When CoPd2Al3 [P4/mmm] is calculated with r²SCAN, the magnetic moment is 0.11 μB/atom.
When tetragonal AgSbH₅F [I4mm] is calculated with r²SCAN (remark: doubtful: the cell and its end members may not have kept one structure), the mixing energy relative to AgSbF₆ and AgSbH₆ in the Fm3̄m structure is -12.46 meV per atom.